Compound & Space group & Method & Result & experimental value \\
\hline
Zr$_5$Sc$_2$Li$_2$N$_8$ & P3m1, no. 156 & r2SCAN & density 5.79 g/cm³; energy above competing phases 31 meV/atom; cohesive energy 6.39 eV/atom; states at Fermi level 0.18 per eV per atom & - \\
cubic ZrP & - & r2SCAN & density 5.48 g/cm³; energy above competing phases 44 meV/atom; cohesive energy 6.05 eV/atom; states at Fermi level 0.45 per eV per atom & density 5.43 g/cm³ (α, X-ray) \\
Tm3Ni6Ge2 & Im-3m & r2SCAN & density 10.10 g/cm³; energy above competing phases 22 meV/atom; states at Fermi level 0.28 per eV per atom & - \\
Ta$_6$Li$_5$Se$_{12}$ & Cm, no. 8 & r2SCAN & density 7.62 g/cm³; energy above competing phases 66 meV/atom; cohesive energy 4.81 eV/atom; states at Fermi level 0.23 per eV per atom & - \\
Ta$_2$Si$_3$As & P2$_1$/m, no. 11 & r2SCAN & density 9.20 g/cm³; energy above competing phases 37 meV/atom; cohesive energy 5.93 eV/atom; states at Fermi level 0.19 per eV per atom & - \\
TiC$_{53}$ & F$\bar{4}$3m, no. 216 & HSE06 & density 3.63 g/cm³; energy above competing phases 274 meV/atom & - \\
BaPbAl4B4O14 & Amm2 & r2SCAN & density 4.27 g/cm³; energy above competing phases 26 meV/atom; cohesive energy 6.36 eV/atom & - \\
Os$_2$Hf$_3$Sb$_2$ & I4/mmm, no. 139 & r2SCAN & density 12.66 g/cm³; energy above competing phases 125 meV/atom; cohesive energy 6.29 eV/atom; states at Fermi level 0.31 per eV per atom & - \\
Ga$_2$Nb$_2$GeSi & Pmma, no. 51 & r2SCAN & density 7.44 g/cm³; energy above competing phases 14 meV/atom; cohesive energy 4.93 eV/atom; states at Fermi level 0.23 per eV per atom & - \\
Dy6PtCl10 (dysprosium platinum chloride) & P-1, no. 2 & r2SCAN+rVV10 & density 5.50 g/cm³; energy above competing phases 19 meV/atom & - \\
Ga$_{12}$Ni$_{23}$CoSb$_{12}$ & C2/m, no. 12 & r2SCAN+rVV10 & density 8.40 g/cm³; energy above competing phases 52 meV/atom; cohesive energy 4.20 eV/atom; states at Fermi level 0.55 per eV per atom & - \\
Rh$_4$FeMn$_2$Sb & Pmmn, no. 59 & r2SCAN & density 9.91 g/cm³; cohesive energy 4.84 eV/atom; states at Fermi level 0.352 per eV per atom & - \\
NiPd & R-3m & r2SCAN & density 10.56 g/cm³; energy above competing phases 66 meV/atom; cohesive energy 4.33 eV/atom; states at Fermi level 1.15 per eV per atom & - \\
Sn$_4$RhSc$_4$ & C2/m, no. 12 & r2SCAN & density 6.24 g/cm³; energy above competing phases 50 meV/atom; cohesive energy 4.56 eV/atom; states at Fermi level 0.54 per eV per atom & - \\
SbI & C2/m, no. 12 & r2SCAN+rVV10 & density 5.40 g/cm³; energy above competing phases 29 meV/atom; cohesive energy 2.34 eV/atom & - \\
Cu$_2$PbO$_4$ & I4$_1$/a, no. 88 & r2SCAN+U & density 8.67 g/cm³ & - \\